First-principles data

Zn2SSe [#8] was studied in Stillinger-Weber (force field), where its V/N equals 21.4 Å³/atom.